La12ZnAl3 (space group P4/mmm) by r2SCAN → colour parameter L* 88, redness (a*) -1, CIELAB b* (+ yellow, − blue) 2, C* 2
TiTa3Co2 intermetallic (space group Fmm2, no. 42) by r2SCAN → colour parameter L* 81, redness (a*) 1, CIELAB b* (+ yellow, − blue) 3, C* 3
TiIrCu intermetallic (space group Cmcm, no. 63) by r2SCAN → colour parameter L* 77, redness (a*) 2, CIELAB b* (+ yellow, − blue) -1, C* 2
Pd5GaSb (palladium gallium antimonide) (space group P4/mmm, no. 123) by r2SCAN → colour parameter L* 86, redness (a*) 0.00, CIELAB b* (+ yellow, − blue) 6, C* 6
La2Ni4Al5 intermetallic (space group Fmmm, no. 69) by r2SCAN → colour parameter L* 77, redness (a*) -1, CIELAB b* (+ yellow, − blue) 2, C* 2
Er2Au2Sn intermetallic (space group P42/mnm, no. 136) by r2SCAN → colour parameter L* 82, redness (a*) -2, CIELAB b* (+ yellow, − blue) 3, C* 4
Zr2TcIr intermetallic (space group Fm-3m, no. 225) by r2SCAN → colour parameter L* 78, redness (a*) 2, CIELAB b* (+ yellow, − blue) 2, C* 2
2H-NbSe2 (space group P63/mmc) by r²SCAN+rVV10 → colour parameter L* 66, redness (a*) -1, CIELAB b* (+ yellow, − blue) -6, C* 6
TiFeSi2 (space group Pbam) by r2SCAN → colour parameter L* 75, redness (a*) 1, CIELAB b* (+ yellow, − blue) 2, C* 2
BaCu4Al2 intermetallic (space group I4/mcm, no. 140) by r2SCAN → colour parameter L* 75, redness (a*) 1, CIELAB b* (+ yellow, − blue) 1, C* 1
MnFeRhSi (manganese iron rhodium silicide) (space group F-43m, no. 216) by r2SCAN → colour parameter L* 76, redness (a*) -1, CIELAB b* (+ yellow, − blue) -1, C* 2
La2Ir3ZnGe4 (lanthanum iridium zinc germanide) (space group P-4m2, no. 115) by r2SCAN → colour parameter L* 74, redness (a*) 1, CIELAB b* (+ yellow, − blue) 8, C* 8